Simulation summary

Task: estimate the HSE06 result for AlVO4 (Cmmm).
Answer: calculated smallest direct gap 1.482 eV

Experimentally, NSc (rock-salt, Fm-3m) has a smallest direct gap of 2.1 eV.
Q: What does GW (G0W0@PBE) give for h-NSc?
A: The calculated smallest direct gap is 2.228 eV.

Task: estimate the GLLB-SC result for AlGa3P4 (No. 38) (-0.75% isotropic strain within the (001) plane).
Answer: calculated smallest direct gap 2.652 eV

Experiment gives ClNa (ClNa type, Fm-3m) at ambient pressure a band gap of 8.5 eV.
Task: estimate the SCAN result for rock salt ClNa (P = 4 GPa).
Answer: calculated smallest direct gap 6.495 eV